Compound; Symmetry; Case; Method; Result
phosphorus; Cmce; brittle cleavage parallel to the (010) crystallographic plane, black-phosphorus type, axes a < c < b, cleaved between planes 3.22 Å apart; r²SCAN+rVV10; "decohesion energy without relaxation at a separation of 1.05 Å beyond the equilibrium interplanar spacing 0.186 J m-2; decohesion energy without relaxation at a separation of 1.4 Å beyond the equilibrium interplanar spacing 0.246 J m-2; decohesion energy without relaxation at a separation of 1.9 Å beyond the equilibrium interplanar spacing 0.308 J m-2; decohesion energy without relaxation at a separation of 2.6 Å beyond the equilibrium interplanar spacing 0.360 J m-2; decohesion energy without relaxation at a separation of 3.6 Å beyond the equilibrium interplanar spacing 0.396 J m-2; decohesion energy for complete rigid separation 0.446 J m-2"
MoSi2; I4/mmm; cleavage through a sheet of Zr on Mo sites in the (001) plane, C11b structure, 2.44 Zr per nm² or 1 per 4 primitive cells of the plane, neutral cell, cut between atomic planes 1.33 Å apart, with Si outermost on both sides; r2SCAN; "decohesion energy without relaxation at a separation of 2.2 Å beyond the equilibrium interplanar spacing 4.375 J m-2; decohesion energy for complete rigid separation 4.732 J m-2"